Sc_Si in elemental silicon (Si) (total spin moment of 0 μB in the +1 charge state and 1 μB in the 0 charge state, with a metastable structure in the +1 charge state) was studied in HISS (remark: this method missed its lab check), where its donor level (+/0) above E_v equals 0.05 eV and its donor level (+/0) below E_c equals 1.37 eV.
Within HSE06 on r2SCAN geometries, ordinary-density a-SiO2 from a bond-switching model, with one extra Cu atom (averaged over the lowest-energy site in each cell) (remark: not checked against measurements; the glass is a bond-switching model) is found to have a double donor level (2+/+) above E_v of 1.26 eV and a transition level (+/-) above E_v of 5.28 eV.